r²SCAN+rVV10 run on clean Ru(0001), surface Ru atom (bonded to 9 Ru, and to C and Hf of the adsorbate; 0.1 Å above the adsorbate-free surface's top heavy atom; one of 2 alike) beside intact adsorbed HfCp2Me2, coverage 0.99 per nm² (remark: partly dissociated, with a bond stretched by over 18%) finished: shortest Ru–Ru bond length = 2.64 angstrom, longest Ru–Ru bond length = 2.85 angstrom, r(Ru_surf–C_ads) = 2.16 angstrom, r(Ru_surf–Hf_ads) = 2.60 angstrom